DFT results

According to ωB97M-V//ωB97X-D3(BJ), the reactant complex of the gas-phase ligand exchange YCl3 + SiH2Cl2 → YHCl2 + SiHCl3 (singlet) (remark: not checked against measurements) has a ΔH(298 K) relative to separated reactants of -63.2 kJ/mol.